crystal & case & method & ⁶⁹Ga quadrupole coupling constant [MHz] & Voronoi spin population of the atom [electrons] \\
\hline
GaN & Al-for-Ga substitution complexed with a missing Ga atom (Al_Ga–v_Ga), charge -1, spin 1, about C1 symmetry, nucleus: Ga with 4 N at 1.92 to 1.96 Å, 1.92 Å from the atom with the most spin, the 2nd highest in isotropic coupling's size of 3 such & PBEsol on HSE06 geometries & 11.1 & -0.002 \\